* Ti7Ge (Pm-3): r2SCAN meta-GGA atomic volume 16.7 Å³ per atom